Simulation summary

## AgAu7CuSn2 (Cm, #8), under uniaxial strain of -0.75% in the [100] direction
r2SCAN results
N(E) within ~0.4 eV of E_F: 0.303 states/eV per atom
strain energy per atom: 0.072 meV atom⁻¹
σ_uniaxial (tensile > 0): -0.251 GPa

## Y3InN2 (P6_3/mmc, #194), at a pressure of 8 GPa
WC results
N(E) within ~0.4 eV of E_F: 0.400 states/eV per atom

## Zn2SbTi3O8 (R-3m, #166), in the unit cell of Zn2SbNi3O8
PBEsol results
N(E) within ~0.4 eV of E_F: 0.418 states/eV per atom
G_Hill: 40.92 GPa
Young's modulus E in the Hill approximation: 116.0 GPa
C11: 268.0 GPa
C12: 177.1 GPa
C13: 232.2 GPa

## VMo3S7Se (P3m1, #156)
LDA results
N(E) within ~0.4 eV of E_F: 0.219 states/eV per atom
spin polarisation near the Fermi level: -3.18 %
largest on-site spin moment: 0.330 Bohr magnetons

## W2MoSiC4 (P3m1, #156), P3m1 ordering, 40% unlike pairs
LDA results
N(E) within ~0.4 eV of E_F: 0.560 states/eV per atom

## Ta2WZrSe8 (P-6m2)
r2SCAN+rVV10 results
N(E) within ~0.4 eV of E_F: 0.401 states/eV per atom

## UNi6Ge6 (P6/mmm, #191)
rVV10 results
N(E) within ~0.4 eV of E_F: 0.980 states/eV per atom
spin polarisation near the Fermi level: 28.18 %
largest on-site spin moment: 1.854 Bohr magnetons

## U3Si (I4/mcm, #140)
LAK results
N(E) within ~0.4 eV of E_F: 1.907 states/eV per atom

## Ni8Zr5Ti3 (I4/mmm, #139)
r2SCAN results
N(E) within ~0.4 eV of E_F: 1.062 states/eV per atom

## Fe3Ir2PdNi6 (Pmm2)
GAM results
N(E) within ~0.4 eV of E_F: 0.831 states/eV per atom
spin polarisation near the Fermi level: -37.35 %
largest on-site spin moment: 3.117 Bohr magnetons

## TiTa2WS8 (P2/m)
r2SCAN+D3(BJ) results
N(E) within ~0.4 eV of E_F: 0.453 states/eV per atom
G_Hill: 34.62 GPa
Young's modulus E in the Hill approximation: 83.86 GPa
Voigt-Reuss-Hill Poisson ratio ν_VRH: 0.211

## ScMn2Al5 (I4/mmm)
TM results
N(E) within ~0.4 eV of E_F: 0.426 states/eV per atom
largest on-site spin moment: 2.511 Bohr magnetons

## Zr5Se6Te4 (P-3m1, #164), +1% (0001) biaxial strain, out-of-plane dimension fixed
LDA results
N(E) within ~0.4 eV of E_F: 0.289 states/eV per atom

## Cu2SiTe3 (Cm, #8), Cm ordering
PBEsol results
N(E) within ~0.4 eV of E_F: 0.340 states/eV per atom
total-energy difference E − E(ordered Cc): 62.05 meV atom⁻¹

## RhIn2 (I4/mcm, #140)
BLYP results
N(E) within ~0.4 eV of E_F: 0.564 states/eV per atom
G_Hill: 25.88 GPa
Young's modulus E in the Hill approximation: 66.29 GPa
C11: 81.67 GPa
C12: 46.26 GPa
C13: 24.76 GPa

## ZrAuIn (P-42m)
EV93 results
N(E) within ~0.4 eV of E_F: 0.608 states/eV per atom

## Sn4Si7C (Pm, #6), under biaxial strain of +2% in the (010) plane
PBEsol results
N(E) within ~0.4 eV of E_F: 0.172 states/eV per atom
strain energy per atom: 7.613 meV atom⁻¹
average in-plane stress (tensile positive): 2.756 GPa

## C4H2N2Te4 (P2_1/c, #14), at a pressure of 4.5 GPa
r2SCAN-L results
N(E) within ~0.4 eV of E_F: 0.317 states/eV per atom

## Au8InSn2 (C2/m)
PBEsol results
N(E) within ~0.4 eV of E_F: 0.337 states/eV per atom

## GeIn4STe6 (P-3m1), on the lattice of GeSb4STe6
r2SCAN+rVV10 results
N(E) within ~0.4 eV of E_F: 0.237 states/eV per atom

## W4Cr9 (R-3m), -0.8% biaxial strain in the (0001) plane
HSE06 results
N(E) within ~0.4 eV of E_F: 0.669 states/eV per atom
strain energy per atom: 2.708 meV atom⁻¹
average in-plane stress (tensile positive): -4.800 GPa

## Y3Pd2Al7 (R-3m, #166), +2% axial strain along [0001] at fixed cross-section
PBEsol results
N(E) within ~0.4 eV of E_F: 0.488 states/eV per atom
strain energy per atom: 4.207 meV atom⁻¹
σ_uniaxial (tensile > 0): 3.714 GPa

## ZrPt5Co2 (I4/mmm, #139), spins antiparallel between neighbouring (100) planes
PBEsol results
N(E) within ~0.4 eV of E_F: 1.150 states/eV per atom
largest on-site spin moment: 1.634 Bohr magnetons
energy difference ΔE relative to the calculation started from ferromagnetic (FM) order: 180.2 meV per Co atom

## FePdSb (P4/nmm), spins up-down-up-down
PBEsol results
N(E) within ~0.4 eV of E_F: 1.080 states/eV per atom
largest on-site spin moment: 2.303 Bohr magnetons
energy referenced to the calculation started from parallel spins: 200.8 meV per Fe atom